First-principles data

[r2SCAN+D4] LuIr3Te6 (space group R-3): crystallographic density Dx = 9.76 g/cc, energy relative to the most stable decomposition products = 62 meV/atom
[r2SCAN linear response] SrRu2O6 (space group P-31m), transition: Néel: linear-response MFA antiferromagnetic transition temperature T_N = 820 K, Weiss temperature from linear-response exchange parameters = -894 K, linear-response magnon bandwidth W = 170 meV, magnon velocity from linear response = 60.6 km/s
[r2SCAN+U] SrMnO3 (space group P63/mmc): ΔEf = -2.50 eV per atom
[r2SCAN+rVV10] NaIn5Se4S4 (space group F-43m): rigidity modulus = 13 GPa, Young's modulus E = 35 GPa
[HSE06] CsKPa2Se6 (space group P-6m2): calculated minimum direct band gap = 1.32 eV
[r2SCAN+rVV10] Cs2CuHg2O4 (space group P21/m) (remark: the magnetic order is undecided): total magnetic moment per atom = 0.01 μB per atom
[r2SCAN] Na2C2 (space group Cmce): total magnetic moment per atom = 0.00 μB per atom
[HSE06] SnO2 (space group Cmmm): calculated minimum direct band gap = 1.60 eV, crystallographic density Dx = 6.41 g/cc, energy relative to the most stable decomposition products = 243 meV/atom [experiment: SnO2 (P42/mnm): density = 6.99 g/cm³; SnO2 (rutile, P42/mnm): band gap = 3.5 eV]
[DD-RSH-CAM with spin-orbit coupling] Mg2ZnP2 (space group P3m1): calculated excess of the smallest direct bandgap over the fundamental bandgap at the DD-RSH-CAM level = 0.59 eV
[HSEsol] K2GeBr6 (space group Fm-3m): calculated energy band gap = 1.65 eV
[r2SCAN] CsNaMn2As2 (space group P4/nmm): total magnetic moment per atom = 0.00 μB per atom
[r2SCAN+U] pyr-FeF3: transport spin polarization for the optimal current direction = 0.0 %, maximum altermagnetic spin splitting = 0.00 eV, average altermagnetic (AM) splitting of opposite-spin bands = 0.000 eV, altermagnetic (AM) stabilisation energy ΔE = min(E_non-AM) − min(EAM) = 0.0 meV per magnetic atom